DFT results

- AlZn2LaGe (#129): r²SCAN average interband ε₂ between 800 and 2500 nm 36
- Hf2SbTe2 (#166): r2SCAN+rVV10 average interband ε₂ between 800 and 2500 nm 13